First-principles data

CsCl-type CsBr [Pm-3m]
functional: HSE06 with spin-orbit coupling
SOC-included electronic gap at the HSE06 level: 5.39 eV
topological bandgap Eg,topo (HSE06): 0.00 eV

TiSe5 [Cmcm]
functional: HSE06 with spin-orbit coupling
SOC-included electronic gap at the HSE06 level: 0.12 eV

CuHg2AlSe4 [I-42m, #121]
functional: HSE06 with spin-orbit coupling
SOC-included electronic gap at the HSE06 level: 0.78 eV
E_inv (HSE06, negative for inverted bands): 0.87 eV
topological bandgap Eg,topo (HSE06): 0.00 eV

BiMoO4 [Pnna, #52], spins: c
functional: HSE06 with spin-orbit coupling, spins along c
SOC-included electronic gap at the HSE06 level: 0.23 eV